First-principles data

SrRuO3 in I4/mcm by WC => calculated band gap 0.00 eV; vs lab value: SrRuO3 (Pnma): band gap = 0 eV (a metal, no gap)